Simulation summary

Q: What does r²SCAN give for the recoil ejection of F from the surface of reconstructed bare monoclinic HfO2(001) with O then replaced by 2 F at 0.9 per nm² (outermost F atom with 2 F-Hf bonds to the surface, recoil along the outward surface normal, 1.06 nm² cell, 0 K)?
A: The mean length of its F-Hf bonds to the surface before the kick is 2.17 angstrom, the QTAIM charge of the kicked F atom prior to the kick is -0.75 e and the mean Bader charge on the bonded Hf neighbors before the kick is 2.59 e.